Simulation summary

| Crystal | Symmetry | Method | Remark | Result |
|---|---|---|---|---|
| MgS | Pmmn | r2SCAN | - | electron effective mass along b 0.30 mₑ; effective electron mass in the a direction 0.32 mₑ; electron mass parallel to the c-axis 0.33 mₑ |
| CoWP | Pnma | r2SCAN | metallic, and in good metals electrons carry most of the heat | B/G ratio 2.26; longitudinal wave speed cL 6.03 km/s; S-wave velocity VS 3.18 km/s; average elastic wave velocity vm 3.55 km/s; T_Debye 463 K; theoretical minimum κL 1.3 W/(m·K) |
| C16H18Cl2N2O10Pd | P-1 | HSE06 | - | calculated direct band gap 3.81 eV; calculated band gap including spin-orbit coupling 3.78 eV |
| SrCuSi2 | P21/m | r2SCAN | - | partial DOS of Sr 4d states at EF per eV and Sr atom 0.25; partial DOS of Cu 3d states at EF per eV and Cu atom 0.10; partial DOS of Si 3p states at EF per eV and Si atom 0.27 |
| ScAm6O12 | R-3 | r2SCAN | - | calculated insulating-spin bandgap 4.09 eV |
| FeLaGe2 | P-1 | r2SCAN | - | Fermi-level density of states 0.41 per eV per atom |
| C6H7BrO4 | P-1 | r²SCAN+rVV10 | - | stiffness matrix element C24 1.6 GPa; stiffness matrix element C25 1.5 GPa; stiffness matrix element C26 1.6 GPa; stiffness matrix element C34 -0.3 GPa; stiffness matrix element C35 -1.2 GPa; stiffness matrix element C36 1.2 GPa |
| Mg6NiAu5 | Cmmm | r2SCAN | - | absorption cross section per unit volume of a small sphere in water from 400 to 700 nm 10 μm²/μm³; absorption cross section per unit volume of a small sphere in water from 700 to 1350 nm 2.8 μm²/μm³ |
| ordered EuI1.5Br0.5 | P3m1 | r²SCAN+rVV10 | - | nearest-neighbour Eu–Br distance 3.03 Å; nearest-neighbour Eu–I distance 3.23 Å |
| Sn3AuNb12 | Pmmm | r2SCAN | - | Nb–Nb nearest-neighbor distance 2.51 Å; nearest-neighbour Nb–Sn distance 2.92 Å; nearest-neighbour Nb–Au distance 2.93 Å |
| NiY3Te | C2/m | r²SCAN+rVV10 | - | mean atomic volume 26 Å^3/atom |
| TiMnK2S4 | Fddd | r²SCAN+rVV10 | - | potassium electric field gradient (Vzz) 1.27 ×10²¹ V/m²; ηQ(K) 0.29; K quadrupolar coupling magnitude 1.85 MHz; highest ν_NQR(K) 0.938 MHz; manganese electric field gradient (Vzz) -3.96 ×10²¹ V/m²; ηQ(Mn) 0.44 |